Simulation summary

With DFT-PBE, we obtain for Bi substituting for Cd in ZnCdTe2 [P-4m2] (25% Bi) (remark: doubtful) a total spin magnetic moment of the cell of 0.372 Bohr magnetons and a largest local magnetic moment (spin contribution) of 0.079 Bohr magnetons.
Calculations on a titanium substitutional on indium (site 3 of 3) in tetragonal ordered InAs₀.₂Sb₀.₈ [No. 119] (doped with 20% titanium) with LAK yield a total spin magnetic moment of the cell of 0.983 Bohr magnetons and a largest local magnetic moment (spin contribution) of 0.926 Bohr magnetons.